| Formula | Symmetry | Case | Functional | Remark | Result |
|---|---|---|---|---|---|
| MnRh2Al3 | P4/mmm | biaxially strained by -1.5% in the (001) plane | DFT (LDA) | - | near-Fermi-level density of states (DOS, window half-width ≈ 0.2 eV) 0.502 states/eV per atom; spin polarization near the Fermi level -64.69 %; largest atomic spin magnetic moment 1.473 μB; strain energy Es 6.579 meV atom⁻¹; average in-plane stress (σxx + σyy)/2 (tensile > 0) -5.425 GPa |
| NbTa4 | I4/mmm | on the lattice of NbW4 | DFT-HSE06 | - | near-Fermi-level density of states (DOS, window half-width ≈ 0.2 eV) 1.045 states/eV per atom |
| Ag3Ga | Pm-3m | - | DFT (LDA) | - | near-Fermi-level density of states (DOS, window half-width ≈ 0.2 eV) 0.312 states/eV per atom; mean magnitude of the group velocity on the Fermi surface 11.18 10⁵ m/s |
| RbPtH2 | Cmcm | - | HSEsol | doubtful: the k-mesh, or the interpolation on it, may be too coarse | near-Fermi-level density of states (DOS, window half-width ≈ 0.2 eV) 0.141 states/eV per atom |
| Ru3Ir2Ag | P3m1 | - | r2SCAN+rVV10 | - | near-Fermi-level density of states (DOS, window half-width ≈ 0.2 eV) 0.925 states/eV per atom |
| Ag2LaCu | F-43m | - | DFT-HSE06 | - | near-Fermi-level density of states (DOS, window half-width ≈ 0.2 eV) 0.503 states/eV per atom; mean magnitude of the group velocity on the Fermi surface 5.527 10⁵ m/s |
| CuNiSn4 | R-3m | - | DFT (LDA) | - | near-Fermi-level density of states (DOS, window half-width ≈ 0.2 eV) 0.375 states/eV per atom |
| TiNb2Mn3 | P4/mmm | - | AM05 | - | near-Fermi-level density of states (DOS, window half-width ≈ 0.2 eV) 0.698 states/eV per atom; spin polarization near the Fermi level -19.41 %; largest atomic spin magnetic moment 0.246 μB |
| Pt5GaP | P4/mmm | ε_[110] = -3%, uniaxial | DFT-HSE06 | - | near-Fermi-level density of states (DOS, window half-width ≈ 0.2 eV) 0.125 states/eV per atom; strain energy Es 16.52 meV atom⁻¹; uniaxial stress (tension positive) -12.44 GPa |
| In4NP2Sb | P-4m2 | - | DFT-PBEsol | - | near-Fermi-level density of states (DOS, window half-width ≈ 0.2 eV) 0.124 states/eV per atom; Hill shear modulus 25.56 GPa; E_VRH 68.20 GPa; stiffness matrix element C11 108.5 GPa; stiffness matrix element C12 47.63 GPa; stiffness matrix element C13 56.67 GPa |
| TiPtAuAg | I-4m2 | - | DFT-PBEsol | - | near-Fermi-level density of states (DOS, window half-width ≈ 0.2 eV) 0.990 states/eV per atom; mean magnitude of the group velocity on the Fermi surface 1.603 10⁵ m/s; Hill shear modulus 54.89 GPa; E_VRH 150.2 GPa; stiffness matrix element C11 220.5 GPa; stiffness matrix element C12 170.5 GPa |
| SrPt3In2 | P6/mmm | - | rev-vdW-DF2 | - | near-Fermi-level density of states (DOS, window half-width ≈ 0.2 eV) 0.299 states/eV per atom; Hill shear modulus 53.26 GPa; E_VRH 137.9 GPa; stiffness matrix element C11 167.9 GPa; stiffness matrix element C12 58.41 GPa; stiffness matrix element C13 84.72 GPa |
| ScPt2Ni | P4/mmm | - | DFT (LDA) | - | near-Fermi-level density of states (DOS, window half-width ≈ 0.2 eV) 0.855 states/eV per atom; mean magnitude of the group velocity on the Fermi surface 2.941 10⁵ m/s; spin polarization near the Fermi level -8.98 %; largest atomic spin magnetic moment 0.149 μB |
| Au3In | Pmm2 | - | DFT (LDA) | - | near-Fermi-level density of states (DOS, window half-width ≈ 0.2 eV) 0.285 states/eV per atom; mean magnitude of the group velocity on the Fermi surface 11.46 10⁵ m/s |
| WNb2Rh3 | P4/mmm | - | DFT-r2SCAN | - | near-Fermi-level density of states (DOS, window half-width ≈ 0.2 eV) 0.743 states/eV per atom |
| YSc2GaO | P4/mmm | - | vdW-DF2 | - | near-Fermi-level density of states (DOS, window half-width ≈ 0.2 eV) 0.700 states/eV per atom; ħω_p (directional average) 3.722 eV; free-carrier plasma energy in the ab plane 3.636 eV; Drude plasma frequency for light polarized along c 3.888 eV; orientation-averaged ρλ product 13.37 10⁻¹⁶ Ω m²; ρ0λ within the basal plane 13.61 10⁻¹⁶ Ω m² |